Computed values

Within MACE-MPA-0 (machine-learned potential), Li6PtPb2 (space group P-62m, no. 189) is found to have an arithmetic mean of the Voigt and Reuss shear moduli of 13.46 GPa, a Hill Young's modulus E_H of 35.07 GPa, a c11 of 54.36 GPa, a c12 of 15.42 GPa, a c13 of 16.24 GPa and a c33 of 63.39 GPa.
ScAlO3 (space group Pm-3m, no. 221) was studied in MACE-MPA-0 (machine-learned potential), where its arithmetic mean of the Voigt and Reuss shear moduli equals 124.8 GPa, its Hill Young's modulus E_H equals 314.0 GPa, its c11 equals 421.1 GPa, its c12 equals 114.1 GPa, its c44 equals 108.6 GPa and its Poisson's ratio (Hill) equals 0.258. When ScAlO3 (perovskite, Pnma) is measured, the shear modulus is 140 GPa (isotropic aggregate).